First-principles data

B<sub>4</sub>P<sub>3</sub>Sb in Amm2, No. 38, under uniaxial strain of +1.5% in the [001] direction, other dimensions fixed / DFT-PBEsol / elastic strain energy: 2.557 meV atom⁻¹ / σ<sub>uniaxial</sub> (tensile > 0): 4.282 GPa
ordered TiSi<sub>0.5</sub>Ge<sub>0.5</sub> in P2/m, No. 10 / OFR2 / mean density of states in a window of roughly ±0.2 eV centred on E<sub>F</sub>: 0.554 states/eV per atom / ⟨v<sub>F</sub>⟩: 3.427 10⁵ m/s
NiAgTe (nickel silver telluride) in P4/nmm, No. 129 / MACE-MPA-0 (machine-learned potential) / C44: 3.03 GPa / Voigt-Reuss-Hill Poisson ratio ν<sub>VRH</sub>: 0.424 / polycrystalline longitudinal elastic wave velocity v<sub>l</sub>: 3.009 km/s / polycrystalline shear wave velocity: 1.095 km/s / Debye temperature Θ<sub>D</sub> from the average sound velocity: 138.1 K
Co8B3C in P422 / DFT-HSE06 (remark: doubtful: it relaxed to a cell whose proportions differ from the given one's by over 8%) / E<sub>form</sub>: 0.0 eV atom⁻¹
YAgSe<sub>2</sub> (yttrium silver selenide) in P-3m1, No. 164 / mTASK / conduction-band effective mass: 0.63 m0
Pb<sub>2</sub>Cd<sub>2</sub>S<sub>3</sub>Se in R-3m, No. 166 / PET-MAD-S 1.6 (machine-learned potential) / frequency of the lowest Γ-point optical mode (negative values denote imaginary frequencies): 43.32 cm⁻¹
Pb<sub>2</sub>AlNbO<sub>6</sub> (lead aluminum niobium oxide) in I4/m, No. 87 / DFT-PBEsol / C33: 284.4 GPa / C44: 104.0 GPa / Voigt-Reuss-Hill Poisson ratio ν<sub>VRH</sub>: 0.285 / polycrystalline longitudinal elastic wave velocity v<sub>l</sub>: 5.937 km/s / polycrystalline shear wave velocity: 3.254 km/s / Debye temperature Θ<sub>D</sub> from the average sound velocity: 472.1 K
In<sub>2</sub>Al<sub>4</sub>Sb<sub>3</sub>As<sub>3</sub> in P3m1, No. 156 / MACE-MPA-0 (machine-learned potential) / C44: 19.92 GPa / Voigt-Reuss-Hill Poisson ratio ν<sub>VRH</sub>: 0.312 / empirically estimated Vickers hardness: 3.238 GPa / polycrystalline longitudinal elastic wave velocity v<sub>l</sub>: 4.165 km/s / polycrystalline shear wave velocity: 2.176 km/s / Debye temperature Θ<sub>D</sub> from the average sound velocity: 237.7 K